When TiOs2Ge (space group Fm-3m, #225) is calculated with MACE-MPA-0 (machine-learned potential), the V/N is 14.3 Å³ per atom.
When BaCa4Cd (space group P4/mmm, #123) ((001) biaxial strain, ε = +3%) is calculated with DFT (LDA), the V/N is 37.0 Å³ per atom.